{"compound": "Cs3ClBr2", "space_group": "#187", "method": "PBEsol+D3(BJ)", "lowest optical phonon at the zone centre (negative if imaginary) [cm⁻¹]": 37.16}
{"compound": "HfZr3O8", "space_group": "P-42m", "method": "r2SCAN+D3(BJ)", "electron effective mass [electron masses]": 0.85}